Q: What does HSE06 ΔSCF give for a Si atom (bonded to 4 O at 1.61 to 1.64 Å; 3.3 Å from the defect's centre; 3.0 Å into the amorphous SiO2 from the interface) at interstitial H (charge +1; 4.5 Å into the amorphous SiO2 from the interface) in a stack of SiO2 on Si0.75Ge0.25(001) strained to Si (remark: atoms' shifts narrowly missed their lab check; one small model of the interface; the alloy is an ordered stand-in; the frozen core made Si's shifts 12% too large in test molecules)?
A: The Si 2p core-level shift relative to the same atom in the defect-free structure is 0.66 eV.

Task: estimate the RPBE ΔSCF on r2SCAN+rVV10 geometries result for a P atom (in HP; bonded to H, and to 3 Rh of the surface) of reacted PH3 (split into HP (on Rh) and 2 × H (on Rh)) on bare Rh(111) (coverage 1.01 per nm²) (remark: not checked against measurements; other products may be lower).
Answer: EB(P 2p3/2) + Φ(adsorbate-free surface) − EB(P 2p3/2 of P bonded to 3 H in gas-phase PH₃) -2.73 eV

Q: What does r2SCAN on HSE06 geometries give for Fe_Si in alpha-quartz SiO₂ (net charge -2, spin quantum number 2, approx. C2 local symmetry)?
A: The combined contribution of all iron atoms to the net spin magnetisation is 3.65 electrons, the combined contribution of all oxygen atoms to the net spin magnetisation is 0.32 electrons and the combined contribution of all silicon atoms to the net spin magnetisation is 0.04 electrons.

Task: estimate the transition-state theory on optB88-vdW//r2SCAN+rVV10 result for the reaction Ru(dmbd)(CO)3 → RuC9H10O3(NH2)* (in which the surface's Si-N bond parts, with what it took from the surface in brackets; Ru(dmbd)(CO)3 = tricarbonyl(2,3-dimethylbutadiene)ruthenium) at a full inhibitor layer of acetylacetone (enol) (bound by Hacac + NH2* → C5H7O2* + NH3; 3.4 per nm²) on a-Si₃N₄ with an areal density of 4.3 per nm² for NH₂ and 4.3 per nm² for NH (10 Pa gas pressure, 1.16 nm² cell) (remark: not checked against measurements; from a constrained structure, not a true saddle; its edge-sharing tetrahedra may be unusually reactive; one patch of a glass that a learned potential made; other bonds change too; the final products' energy is unknown; the slab has a lower form; with estimated vibrations).
Answer: log10 of the net turnover frequency in s⁻¹ at 150 °C, neglecting competing reactions -44.3, log10 of the net turnover frequency in s⁻¹ at 250 °C, neglecting competing reactions -36.5 and log10 of the net turnover frequency in s⁻¹ at 350 °C, neglecting competing reactions -31.1

Q: What does optB88-vdW//rev-vdW-DF2 give for CuOCp adsorbed on Cu(111) (remark: the same calculation in rev-vdW-DF2 missed its lab check)?
A: The energy of formation from Cu(s), CH₄(g), H₂O(g) and H₂(g) is 6.29 eV.

Q: What does r2SCAN+rVV10 give for a 3-atom Rh cluster on Si(110), with one H on each top Si atom (lowest form found, including any reaction with the surface) (remark: it reacts with the surface, and a lower structure may well be missing)?
A: The min. d(Rh–Rh), intracluster is 2.75 Å, the minimum distance to surface H atoms is 1.64 Å, the sum of the Bader charges of the cluster atoms is -2.86 e, the net Hirshfeld spin moment of the cluster is 0.4 Bohr magnetons and the energy to detach the cluster from the support with its shape held frozen (positive if bound) is 11.34 eV.

Task: estimate the transition-state theory on r2SCAN+rVV10 result for the reaction [C2H3O2]* + Ru(tmm)(CO)3 → [C2H3O2]Ru(tmm)(CO)2* + CO (Ru(tmm)(CO)3 = tricarbonyl(trimethylenemethane)ruthenium) at a full inhibitor layer of acetic acid (bound by AcOH → C2H3O2* + ½ H2; 7.6 per nm²) on clean (0001) facet of Ru (10 Pa gas pressure, 1.57 nm² cell) (remark: not checked against measurements; an unconfirmed saddle; with estimated vibrations).
Answer: activation energy of the reaction from the adsorbed state, from the local Arrhenius slope at 250 °C 2.29 eV, log10 of the pre-exponential factor for the reaction from the adsorbed state in s⁻¹ at 250 °C 12.5, decadic logarithm of the rate coefficient in s⁻¹ for reaction out of the adsorbed state at 250 °C -9.6, log10 kr (reverse reaction, kr in s⁻¹) at 250 °C 7.0 and base-10 logarithm of the reactive sticking coefficient, 250 °C -24.5

Q: What does DFT-r2SCAN give for a Ga atom (neighbours O at 1.83, 1.87, 1.89 and 1.91 Å; nearest metal Ga at 3.08 Å; 4.4 Å from the defect) at an O vacancy holding one H (charge 0; as H on metal; the missing O was bonded to 1 Ga and 3 Zn; nearest metals Zn at 1.7 Å, Zn at 2.0 Å, Ga at 2.2 Å, Zn at 2.7 Å and Ga at 3.3 Å) in amorphous gallium-zinc oxide (1:1 Ga:Zn) (remark: not checked against measurements; a learned potential made the glass; this method's Ga and In couplings were 30 to 70% too small in two measured radicals; the isotropic part lacks core polarization; this form is never the stable one in HSE06)?
A: The isotropic ⁶⁹Ga hyperfine interaction A_iso is 35.5 MHz, the ⁶⁹Ga hyperfine tensor eigenvalue closest to zero is 34.6 MHz, the intermediate-magnitude principal component of the gallium-69 hyperfine interaction is 34.9 MHz and the ⁶⁹Ga hyperfine tensor eigenvalue of greatest magnitude is 37.0 MHz.

Q: What does rev-vdW-DF2 give for AlH(CH₃)F(a) → AlHF(a) + CH₃(a), IrAl(110), Al/Ir termination (remark: this method puts whole depositions too far uphill; a bond is so stretched that an adsorbate may be little more than its pieces)?
A: The reaction energy for separately adsorbed reactants and products is 0.26 eV.

Q: What does DFT-HSE06 give for Pᵢ in sinoite (Si₂ON₂) (remark: a lower state may be missing; this method missed its lab check on levels)?
A: The E_ZPL (hole capture, initial charge -1) is 3.37 eV, the Franck–Condon shift for hole capture at charge -1 is 1.07 eV, the average phonon energy for hole capture in charge state -1 is 68 meV, the lower bound on the Huang–Rhys factor S for hole capture in charge state -1 is 15.8, the classical barrier ΔEb for non-radiative hole capture in the -1 charge state is 1.23 eV and the PL band maximum ħω_max for radiative capture of a VBM hole in charge state -1 is 2.30 eV.

Q: What does DFT-PBEsol give for Ag (remark: not checked against measurements)?
A: The spin-summed Fermi surface area is 36.6 Å⁻², the average carrier speed at the Fermi level is 14.4 ×10⁵ m/s and the DOS at EF is 0.263 states/(eV atom).

Q: What does ωB97M(2)//PBE0-D3(BJ) give for the gas-phase reaction Nb(NtBu)F3 → Nb(NtBu)F2 + F (remark: not checked against measurements)?
A: The ΔH_diss(298 K) of the bond is 596.9 kJ mol⁻¹.

Task: estimate the r2SCAN on r2SCAN+rVV10 geometries result for a surface Hf atom (bonded to 6 O, and to O of the adsorbate; 1.0 Å below the adsorbate-free surface's top heavy atom) beside reacted acetylacetone (enol) (split into C5H7O2 (on Hf) and H (on O)) on hydroxylated monoclinic HfO₂ (001) facet with 7.6 μ-OH groups per nm² (areal coverage of 0.95 per square nanometer) (remark: other products may be lower).
Answer: ground-state q_Bader(Hf) 2.69 e and net Bader charge of the core-ionized hafnium atom, core-hole charge included 2.83 e

Task: estimate the HSE06 (relaxed in HSE06) result for O-site vacancy in 2:1 Ga:Zn amorphous oxide (cation atomic ratio) (sample mean, EF at the conduction-band edge, referenced to ½O₂) (remark: a learned potential made the glass; not checked against measurements).
Answer: combined formation (lowest) and long-range migration energy, E_f + Eb, in the +2 charge state 5.04 eV

Task: estimate the DFT-r2SCAN result for interstitial Nb in amorphous TaN (seeded in the largest open-volume sites and relaxed, site-averaged) (remark: a learned potential made the glass).
Answer: Bader partial charge of niobium at rest, not at the saddle point 1.39 e, atoms-in-molecules (AIM) volume of Nb at its stable site 13.7 Å3, magnetic moment of Nb at its equilibrium site 0.0 Bohr magnetons and separation of the niobium atom from its closest neighbor in the relaxed state 2.08 Å

Task: estimate the HSE06-D3(BJ)//r2SCAN+rVV10 result for the etch step *Mg + *OH + HCl(g) → *Mg-Cl + H2O(g) (HCl turning OH into H2O) on hydroxylated MgO(111), with 13.1 bridging OH per nm² (0.91 nm² surface cell) (remark: not checked against measurements; a barrierless path may exist; a higher saddle may lie on the way; the saddle covers only a later part of the step; the saddle covers only part of the step; the saddle may be that of another motion).
Answer: reverse barrier from the adsorbed products 0.68 eV